Computed values

CoMoPoO6 in P21212 by r²SCAN+U+rVV10 shifted to the HSE06 gap → photon energy at which the direct absorption coefficient reaches 1 μm⁻¹ 3.30 eV, computed absorption edge offset above Eg 0.27 eV, photon energy at which the direct absorption coefficient reaches 10 μm⁻¹ 3.99 eV, direct contribution to the absorption coefficient at 589 nm 0.00 per μm, maximum theoretical PV efficiency for a 0.5-micrometer-thick absorber (direct absorption only) 2.1 %
strontium hexagallate in No. 186 by r²SCAN shifted to the HSE06 gap → photon energy at which the direct absorption coefficient reaches 1 μm⁻¹ 4.52 eV, computed absorption edge offset above Eg 0.54 eV, photon energy at which the direct absorption coefficient reaches 10 μm⁻¹ 5.57 eV, direct contribution to the absorption coefficient at 589 nm 0.00 per μm, maximum theoretical PV efficiency for a 0.5-micrometer-thick absorber (direct absorption only) 0.0 %
Cs(NH3)OH in No. 14 by r²SCAN+rVV10 shifted to the HSE06 gap → photon energy at which the direct absorption coefficient reaches 1 μm⁻¹ 6.14 eV, computed absorption edge offset above Eg 0.29 eV, photon energy at which the direct absorption coefficient reaches 10 μm⁻¹ 6.83 eV, direct contribution to the absorption coefficient at 589 nm 0.00 per μm, maximum theoretical PV efficiency for a 0.5-micrometer-thick absorber (direct absorption only) 0.0 %
BaCo(AsO4)2 in No. 148 by r²SCAN+U shifted to the HSE06 gap → photon energy at which the direct absorption coefficient reaches 1 μm⁻¹ 2.87 eV, computed absorption edge offset above Eg 0.09 eV, photon energy at which the direct absorption coefficient reaches 10 μm⁻¹ 3.06 eV, direct contribution to the absorption coefficient at 589 nm 0.00 per μm, maximum theoretical PV efficiency for a 0.5-micrometer-thick absorber (direct absorption only) 6.2 %
T-gadolinium tantalate by r²SCAN shifted to the HSE06 gap → photon energy at which the direct absorption coefficient reaches 1 μm⁻¹ 6.40 eV, computed absorption edge offset above Eg 0.22 eV, photon energy at which the direct absorption coefficient reaches 10 μm⁻¹ 6.48 eV, direct contribution to the absorption coefficient at 589 nm 0.00 per μm, maximum theoretical PV efficiency for a 0.5-micrometer-thick absorber (direct absorption only) 0.0 %
Mn6O7F5 in Cm by r²SCAN+U shifted to the HSE06 gap → photon energy at which the direct absorption coefficient reaches 1 μm⁻¹ 3.00 eV, computed absorption edge offset above Eg 0.02 eV, photon energy at which the direct absorption coefficient reaches 10 μm⁻¹ 3.49 eV, direct contribution to the absorption coefficient at 589 nm 0.00 per μm, maximum theoretical PV efficiency for a 0.5-micrometer-thick absorber (direct absorption only) 4.4 %
monoclinic Na4P4O12·4H2O by r²SCAN shifted to the HSE06 gap → photon energy at which the direct absorption coefficient reaches 1 μm⁻¹ 7.75 eV, computed absorption edge offset above Eg 0.56 eV, photon energy at which the direct absorption coefficient reaches 10 μm⁻¹ 8.98 eV, direct contribution to the absorption coefficient at 589 nm 0.00 per μm, maximum theoretical PV efficiency for a 0.5-micrometer-thick absorber (direct absorption only) 0.0 %
Tl3Ga9O2S13 in No. 174 by r²SCAN shifted to the HSE06 gap → photon energy at which the direct absorption coefficient reaches 1 μm⁻¹ 3.24 eV, computed absorption edge offset above Eg 0.24 eV, photon energy at which the direct absorption coefficient reaches 10 μm⁻¹ 3.99 eV, direct contribution to the absorption coefficient at 589 nm 0.00 per μm, maximum theoretical PV efficiency for a 0.5-micrometer-thick absorber (direct absorption only) 2.8 %
C9H16N2O3 in P-1 by r²SCAN+rVV10 shifted to the HSE06 gap → photon energy at which the direct absorption coefficient reaches 1 μm⁻¹ 5.51 eV, computed absorption edge offset above Eg 0.07 eV, photon energy at which the direct absorption coefficient reaches 10 μm⁻¹ 5.59 eV, direct contribution to the absorption coefficient at 589 nm 0.00 per μm, maximum theoretical PV efficiency for a 0.5-micrometer-thick absorber (direct absorption only) 0.0 %
NaUO2(BO3) in No. 57 by r²SCAN shifted to the HSE06 gap → photon energy at which the direct absorption coefficient reaches 1 μm⁻¹ 4.08 eV, computed absorption edge offset above Eg 0.17 eV, photon energy at which the direct absorption coefficient reaches 10 μm⁻¹ 4.15 eV, direct contribution to the absorption coefficient at 589 nm 0.00 per μm, maximum theoretical PV efficiency for a 0.5-micrometer-thick absorber (direct absorption only) 0.0 %
U(PO4)F in Pnma by r²SCAN+U shifted to the HSE06 gap → photon energy at which the direct absorption coefficient reaches 1 μm⁻¹ 3.43 eV, computed absorption edge offset above Eg 0.07 eV, photon energy at which the direct absorption coefficient reaches 10 μm⁻¹ 5.39 eV, direct contribution to the absorption coefficient at 589 nm 0.00 per μm, maximum theoretical PV efficiency for a 0.5-micrometer-thick absorber (direct absorption only) 1.4 %
Rb3K(CO3)2 in No. 164 by r²SCAN shifted to the HSE06 gap → photon energy at which the direct absorption coefficient reaches 1 μm⁻¹ 6.70 eV, computed absorption edge offset above Eg 1.57 eV, photon energy at which the direct absorption coefficient reaches 10 μm⁻¹ 8.26 eV, direct contribution to the absorption coefficient at 589 nm 0.00 per μm, maximum theoretical PV efficiency for a 0.5-micrometer-thick absorber (direct absorption only) 0.0 %
Ba3ZnU2O9 in P-3m1 by r²SCAN+U shifted to the HSE06 gap → photon energy at which the direct absorption coefficient reaches 1 μm⁻¹ 4.81 eV, computed absorption edge offset above Eg 1.00 eV, photon energy at which the direct absorption coefficient reaches 10 μm⁻¹ 5.34 eV, direct contribution to the absorption coefficient at 589 nm 0.00 per μm, maximum theoretical PV efficiency for a 0.5-micrometer-thick absorber (direct absorption only) 0.1 %
C18H20O8P2Pb in No. 5 by r²SCAN+rVV10 shifted to the HSE06 gap → photon energy at which the direct absorption coefficient reaches 1 μm⁻¹ 5.17 eV, computed absorption edge offset above Eg 0.02 eV, photon energy at which the direct absorption coefficient reaches 10 μm⁻¹ 5.21 eV, direct contribution to the absorption coefficient at 589 nm 0.00 per μm, maximum theoretical PV efficiency for a 0.5-micrometer-thick absorber (direct absorption only) 0.0 %
Sr2Hg(BO3)2 in No. 12 by r²SCAN shifted to the HSE06 gap → photon energy at which the direct absorption coefficient reaches 1 μm⁻¹ 4.14 eV, computed absorption edge offset above Eg 1.19 eV, photon energy at which the direct absorption coefficient reaches 10 μm⁻¹ 4.96 eV, direct contribution to the absorption coefficient at 589 nm 0.00 per μm, maximum theoretical PV efficiency for a 0.5-micrometer-thick absorber (direct absorption only) 0.3 %
hibonite (calcium hexaaluminate) by r²SCAN shifted to the HSE06 gap → photon energy at which the direct absorption coefficient reaches 1 μm⁻¹ 6.94 eV, computed absorption edge offset above Eg 0.55 eV, photon energy at which the direct absorption coefficient reaches 10 μm⁻¹ 7.58 eV, direct contribution to the absorption coefficient at 589 nm 0.00 per μm, maximum theoretical PV efficiency for a 0.5-micrometer-thick absorber (direct absorption only) 0.0 %
Sn2BrCl3 in No. 12 by r²SCAN+rVV10 shifted to the HSE06 gap → photon energy at which the direct absorption coefficient reaches 1 μm⁻¹ 3.55 eV, computed absorption edge offset above Eg 0.28 eV, photon energy at which the direct absorption coefficient reaches 10 μm⁻¹ 4.28 eV, direct contribution to the absorption coefficient at 589 nm 0.00 per μm, maximum theoretical PV efficiency for a 0.5-micrometer-thick absorber (direct absorption only) 1.0 %
Hf2ON2 in No. 1 by r²SCAN shifted to the HSE06 gap → photon energy at which the direct absorption coefficient reaches 1 μm⁻¹ 3.64 eV, computed absorption edge offset above Eg 0.53 eV, photon energy at which the direct absorption coefficient reaches 10 μm⁻¹ 4.25 eV, direct contribution to the absorption coefficient at 589 nm 0.00 per μm, maximum theoretical PV efficiency for a 0.5-micrometer-thick absorber (direct absorption only) 1.1 %
Rb2CaF4 in I4/mmm by r²SCAN shifted to the HSE06 gap → photon energy at which the direct absorption coefficient reaches 1 μm⁻¹ 8.14 eV, computed absorption edge offset above Eg 0.07 eV, photon energy at which the direct absorption coefficient reaches 10 μm⁻¹ 9.01 eV, direct contribution to the absorption coefficient at 589 nm 0.00 per μm, maximum theoretical PV efficiency for a 0.5-micrometer-thick absorber (direct absorption only) 0.0 %
Ba2MnGe2O7 in P-421m by r²SCAN+U shifted to the HSE06 gap → photon energy at which the direct absorption coefficient reaches 1 μm⁻¹ 4.16 eV, computed absorption edge offset above Eg 0.59 eV, photon energy at which the direct absorption coefficient reaches 10 μm⁻¹ 6.04 eV, direct contribution to the absorption coefficient at 589 nm 0.00 per μm, maximum theoretical PV efficiency for a 0.5-micrometer-thick absorber (direct absorption only) 0.2 %
C13H9FN2O4 in No. 4 by r²SCAN+rVV10 shifted to the HSE06 gap → photon energy at which the direct absorption coefficient reaches 1 μm⁻¹ 4.68 eV, computed absorption edge offset above Eg 0.54 eV, photon energy at which the direct absorption coefficient reaches 10 μm⁻¹ 4.93 eV, direct contribution to the absorption coefficient at 589 nm 0.00 per μm, maximum theoretical PV efficiency for a 0.5-micrometer-thick absorber (direct absorption only) 0.0 %
gadolinium oxycarbonate in No. 63 by r²SCAN shifted to the HSE06 gap → photon energy at which the direct absorption coefficient reaches 1 μm⁻¹ 6.19 eV, computed absorption edge offset above Eg 0.35 eV, photon energy at which the direct absorption coefficient reaches 10 μm⁻¹ 6.50 eV, direct contribution to the absorption coefficient at 589 nm 0.00 per μm, maximum theoretical PV efficiency for a 0.5-micrometer-thick absorber (direct absorption only) 0.0 %
vanadium oxydifluoride in No. 9 by r²SCAN+U shifted to the HSE06 gap → photon energy at which the direct absorption coefficient reaches 1 μm⁻¹ 3.32 eV, computed absorption edge offset above Eg 0.06 eV, photon energy at which the direct absorption coefficient reaches 10 μm⁻¹ 3.56 eV, direct contribution to the absorption coefficient at 589 nm 0.00 per μm, maximum theoretical PV efficiency for a 0.5-micrometer-thick absorber (direct absorption only) 2.1 %
TlGaSiF6 in No. 156 by r²SCAN shifted to the HSE06 gap → photon energy at which the direct absorption coefficient reaches 1 μm⁻¹ 5.78 eV, computed absorption edge offset above Eg 0.04 eV, photon energy at which the direct absorption coefficient reaches 10 μm⁻¹ 5.80 eV, direct contribution to the absorption coefficient at 589 nm 0.00 per μm, maximum theoretical PV efficiency for a 0.5-micrometer-thick absorber (direct absorption only) 0.0 %
InGeF5 in No. 71 by r²SCAN shifted to the HSE06 gap → photon energy at which the direct absorption coefficient reaches 1 μm⁻¹ 5.18 eV, computed absorption edge offset above Eg 1.14 eV, photon energy at which the direct absorption coefficient reaches 10 μm⁻¹ 5.29 eV, direct contribution to the absorption coefficient at 589 nm 0.00 per μm, maximum theoretical PV efficiency for a 0.5-micrometer-thick absorber (direct absorption only) 0.0 %
CsSO3F in P21/c by r²SCAN shifted to the HSE06 gap → photon energy at which the direct absorption coefficient reaches 1 μm⁻¹ 8.68 eV, computed absorption edge offset above Eg 1.25 eV, photon energy at which the direct absorption coefficient reaches 10 μm⁻¹ 9.67 eV, direct contribution to the absorption coefficient at 589 nm 0.00 per μm, maximum theoretical PV efficiency for a 0.5-micrometer-thick absorber (direct absorption only) 0.0 %
arsenic(III) oxide in No. 4 by r²SCAN+rVV10 shifted to the HSE06 gap → photon energy at which the direct absorption coefficient reaches 1 μm⁻¹ 4.75 eV, computed absorption edge offset above Eg 0.15 eV, photon energy at which the direct absorption coefficient reaches 10 μm⁻¹ 5.16 eV, direct contribution to the absorption coefficient at 589 nm 0.00 per μm, maximum theoretical PV efficiency for a 0.5-micrometer-thick absorber (direct absorption only) 0.0 %
Y3CuSiS7 in No. 173 by r²SCAN shifted to the HSE06 gap → photon energy at which the direct absorption coefficient reaches 1 μm⁻¹ 3.19 eV, computed absorption edge offset above Eg 0.45 eV, photon energy at which the direct absorption coefficient reaches 10 μm⁻¹ 3.72 eV, direct contribution to the absorption coefficient at 589 nm 0.00 per μm, maximum theoretical PV efficiency for a 0.5-micrometer-thick absorber (direct absorption only) 2.7 %
cadmium iodide in No. 164 by r²SCAN shifted to the HSE06 gap + spin-orbit coupling → photon energy at which the direct absorption coefficient reaches 1 μm⁻¹ 3.36 eV, computed absorption edge offset above Eg 0.47 eV, photon energy at which the direct absorption coefficient reaches 10 μm⁻¹ 3.90 eV, direct contribution to the absorption coefficient at 589 nm 0.00 per μm, maximum theoretical PV efficiency for a 0.5-micrometer-thick absorber (direct absorption only) 1.9 %
Ca2Sb2O6(O2) in No. 2 by r²SCAN shifted to the HSE06 gap → photon energy at which the direct absorption coefficient reaches 1 μm⁻¹ 4.77 eV, computed absorption edge offset above Eg 0.23 eV, photon energy at which the direct absorption coefficient reaches 10 μm⁻¹ 5.85 eV, direct contribution to the absorption coefficient at 589 nm 0.00 per μm, maximum theoretical PV efficiency for a 0.5-micrometer-thick absorber (direct absorption only) 0.0 %
BiPaSi2O8 in No. 119 by r²SCAN shifted to the HSE06 gap → photon energy at which the direct absorption coefficient reaches 1 μm⁻¹ 3.71 eV, computed absorption edge offset above Eg 0.17 eV, photon energy at which the direct absorption coefficient reaches 10 μm⁻¹ 4.06 eV, direct contribution to the absorption coefficient at 589 nm 0.00 per μm, maximum theoretical PV efficiency for a 0.5-micrometer-thick absorber (direct absorption only) 0.5 %
Cu2Ti3O8 in No. 12 by r²SCAN shifted to the HSE06 gap → photon energy at which the direct absorption coefficient reaches 1 μm⁻¹ 3.74 eV, computed absorption edge offset above Eg 0.14 eV, photon energy at which the direct absorption coefficient reaches 10 μm⁻¹ 4.17 eV, direct contribution to the absorption coefficient at 589 nm 0.00 per μm, maximum theoretical PV efficiency for a 0.5-micrometer-thick absorber (direct absorption only) 0.4 %